formula  symmetry  system  method  magnetic moment per atom [Bohr magnetons per atom]
Fe₄Co₂SnSi  P-4m2  -  HSE03  1.69
Co₂AlSi  Fm-3m  (110) slab, film 5.9 angstroms in thickness  HSE06  0.45
LaCo2AsN  Cmcm  (100) surface, 7.5 Å film  r2SCAN  0.47
manganese tetraboride (MnB₄)  Pnnm  (010) slab, film 13.3 angstroms in thickness  HSE06  0.21